At the SCAN level, the (010) surface plane of Nb2AsP [Imm2, #44] (8.5 Å thick film) shows a N(E) within ~0.2 eV of EF of 0.666 states/eV per atom.
According to r2SCAN, the (11-20) surface plane of InBAsBi [R3m, #160] (6.2 Å thick film) (remark: doubtful) has a N(E) within ~0.2 eV of EF of 0.190 states/eV per atom.
According to PW91, the (010) surface of IrPd3 [P21/m] (7.7 Å film) has a N(E) within ~0.2 eV of EF of 1.634 states/eV per atom.
According to PBEsol, a (100)-oriented slab of SnAg3 (~7 Å thick, outermost Ag replaced by Pd) (remark: doubtful) has a N(E) within ~0.2 eV of EF of 0.383 states/eV per atom.
According to WC, the (0001) surface plane of Ga2Li3 [R-3m, #166] (9.2 Å thick film) has a N(E) within ~0.2 eV of EF of 0.479 states/eV per atom.
According to RPBE, the (001) surface plane of PdSe2 (palladium diselenide) [Pa-3, #205] (9.2 Å thick film) has a N(E) within ~0.2 eV of EF of 0.404 states/eV per atom.
According to PBE, a (110)-oriented slab of Au (gold) (thickness: approx. 9 Å) has a N(E) within ~0.2 eV of EF of 0.319 states/eV per atom.
At the PBE level, the (001) surface plane of insizwaite (platinum dibismuthide) (13.7 Å thick film) shows a N(E) within ~0.2 eV of EF of 0.434 states/eV per atom.
At the PBE level, the (11-20) surface plane of PdCo [R-3m, #166] (5.4 Å thick film) shows a N(E) within ~0.2 eV of EF of 1.280 states/eV per atom, a spin polarization near the Fermi level of -79.29 % and a highest spin magnetic moment among all atomic sites of 2.032 μ_B.
According to PW91, a sheet of 1T-FeCl2 [P-3m1] (3 layers) has a N(E) within ~0.2 eV of EF of 0.762 states/eV per atom, a spin polarization near the Fermi level of -100 % and a highest spin magnetic moment among all atomic sites of 3.531 μ_B.
At the PBE level, the (100) surface plane of Ga3Zr [I4/mmm, #139] (7.7 Å thick film) (remark: doubtful: the cell isn't fully relaxed) shows a N(E) within ~0.2 eV of EF of 0.711 states/eV per atom.
According to PBE, the (100) surface plane of NbSiAs [P4/nmm, #129] (8.8 Å thick film) has a N(E) within ~0.2 eV of EF of 0.507 states/eV per atom.
According to PBEsol, PtCrTe4 [P-3m1, #164] has a N(E) within ~0.2 eV of EF of 0.303 states/eV per atom, a spin polarization near the Fermi level of 18.71 % and a highest spin magnetic moment among all atomic sites of 2.713 μ_B.
At the PBEsol level, a (001)-oriented slab of TiSi2 (titanium disilicide) (~7 Å thick, outermost Si replaced by Mo) shows a N(E) within ~0.2 eV of EF of 0.743 states/eV per atom.
According to vdW-DF-cx, the (11-20) surface plane of MoN (molybdenum mononitride) [P63/mmc, #194] (5.7 Å thick film) has a N(E) within ~0.2 eV of EF of 0.591 states/eV per atom.
According to PW91, the (110) surface of RuO2 [I41/amd] (5.4 Å film) has a N(E) within ~0.2 eV of EF of 1.091 states/eV per atom.